perovskite compound SrTiO₃, (110) film at +1% biaxial strain, space group Cc, pseudocubic axes a ≤ b, single domain at 0 K and fixed strain | r2SCAN+rVV10 with PBEsol's Born charges and ε∞ (remark: this method missed its lab check; seems to include a switch that may be irreversible; the cell is polar, so this may be a frozen ferroelectric's response; its symmetry isn't settled; r2SCAN+rVV10 missed a lab check of how strain shifts anatase's soft mode; omits the quantum motion that keeps real SrTiO3 non-polar) | polarization induced by 1 MV/cm (normal to the film, in the softer sense) 31.87 μC/cm² | energy density stored at 1 MV/cm (normal to the film, in the softer sense) 5.92 J/cm³